First-principles data

1. boron nitride (F-43m), nitrogen–boron divacancy (V<sub>N</sub>–V<sub>B</sub>), charge +2, spin 1, about C3v symmetry, nucleus: B with 4 N at 1.56 to 1.57 Å, 3.86 Å from the atom with the most spin, mean of 6 alike: r²SCAN on HSE06 geometries nuclear quadrupole coupling constant of ¹¹B 0.08 MHz, N↑ − N↓ in the atom's Voronoi cell 0.004 electrons
2. 4H-silicon carbide, complex of O in an interstitial position and a B-on-Si substitution (O<sub>i</sub>–B<sub>Si</sub>), 4H polytype, charge 0, spin 1/2, on the hexagonal site of Si, about C1 symmetry, nucleus: B with 1 O at 1.38 Å and 2 C at 1.59 Å, part of the defect, 2.59 Å from the atom with the most spin: r²SCAN on HSE06 geometries nuclear quadrupole coupling constant of ¹¹B 4.29 MHz, N↑ − N↓ in the atom's Voronoi cell 0.016 electrons